Q: What does rev-vdW-DF2 give for Al(acac)(CH3)2 adsorbed on Al/Cu-terminated η2-CuAl(001) (axes b < c < a) (acac: acetylacetonate)?
A: The adsorption zero-point energy difference, adsorbed minus free state is -0.01 eV, the Bader charge on the adsorbate (net) is -1.66 e, the work-function difference between the surface with and without the adsorbate, one adsorbate per 1.48 nm² is -0.14 eV and the highest harmonic wavenumber of the adsorbate is 3057 cm^-1.

Q: What does rev-vdW-DF2 give for AlH(CH3)Cl adsorbed on the (10-11) facet of Ni2Al3 with Al as the terminating layer?
A: The adsorption zero-point energy difference, adsorbed minus free state is 0.03 eV, the Bader charge on the adsorbate (net) is -1.20 e, the work-function difference between the surface with and without the adsorbate, one adsorbate per 1.21 nm² is 0.23 eV and the highest harmonic wavenumber of the adsorbate is 3011 cm^-1.

Task: estimate the rev-vdW-DF2 result for Al(C2H5)2Cl adsorbed on Al-terminated NiAl(100) (remark: some starts fell apart, so it may be short-lived).
Answer: adsorption zero-point energy difference, adsorbed minus free state -0.01 eV, Bader charge on the adsorbate (net) -1.32 e, work-function difference between the surface with and without the adsorbate, one adsorbate per 1.0 nm² -0.26 eV and highest harmonic wavenumber of the adsorbate 2987 cm^-1

Q: What does rev-vdW-DF2 give for CH3NH2/RuAl(110) with mixed Al/Ru termination?
A: The adsorption zero-point energy difference, adsorbed minus free state is 0.08 eV, the Bader charge on the adsorbate (net) is 0.11 e, the work-function difference between the surface with and without the adsorbate, one adsorbate per 1.01 nm² is -0.90 eV and the highest harmonic wavenumber of the adsorbate is 3418 cm^-1.